Simulation summary

elemental silicon, Bi<sub>Si</sub>–Au<sub>Si</sub> pair, net spin 3 μB at charge +1 and 2 μB at charge 0, in a metastable form at charge 0 | DFT (r2SCAN) (remark: the spin is unsure; a lower electronic state was found; such values missed their lab check) | emission width at 0 K (electron capture at charge +1): 0.07 eV
disilicon dinitride oxide in #36, substitutional vanadium on the Si site, net spin 0 μB at charge +1 and 1 μB at charge 0 | DFT (r2SCAN) (remark: such values missed their lab check) | emission width at 0 K (electron capture at charge +1): 0.59 eV
beta-Ga2O3 in C2/m, As on Ga's site, on the Ga site with 4 O neighbours at a mean 1.84 Å, net spin 0 μB at charge +2 and 1 μB at charge +1 | hybrid DFT (HSE06) (remark: one charge is never the lowest (negative U); the host also self-traps holes; such values missed their lab check) | emission width at 0 K (hole capture at charge +1): 0.68 eV
4H-carborundum, F<sub>i</sub>–F<sub>C</sub> pair, on the quasi-cubic site of C, net spin 0 μB at charge +2 and 1 μB at charge +1 | HISS (remark: such values missed their lab check) | emission width at 0 K (electron capture at charge +2): 0.28 eV | emission width at 0 K (hole capture at charge +1): 0.30 eV
cubic yttrium sesquioxide, Ge<sub>Y</sub> defect, on the Y site with 6 O neighbours at a mean 2.28 Å, net spin 1 μB at charge -2 and 0 μB at charge -3 | DD-r²SCAN (remark: the host also self-traps holes; such values missed their lab check) | emission width at 0 K (hole capture at charge -3): 0.50 eV
monoclinic ZrO2 in P21/c, Se on O's site, on the O site with 3 Zr neighbours at a mean 2.09 Å, net spin 0 μB at charge +2 and 1 μB at charge +1, in a metastable form at charge +2 | DD-r²SCAN (remark: it has rearranged away from the named sites; one charge is never the lowest (negative U); such values missed their lab check) | emission width at 0 K (electron capture at charge +2): 0.55 eV
gallium mononitride, Mg<sub>Ga</sub>–Cd<sub>Ga</sub> pair, net spin 2 μB at charge 0 and 1 μB at charge -1 | DFT (r2SCAN) (remark: such values missed their lab check) | emission width at 0 K (electron capture at charge 0): 0.28 eV
alpha-quartz germanium(IV) oxide in #152, S<sub>O</sub> defect, net spin 0 μB at charge +2 and 1 μB at charge +1, in a metastable form at charge +1 | DD-r²SCAN (remark: it has rearranged away from the named sites; the same atoms are lower as another defect; such values missed their lab check) | emission width at 0 K (electron capture at charge +2): 0.47 eV | emission width at 0 K (hole capture at charge +1): 0.47 eV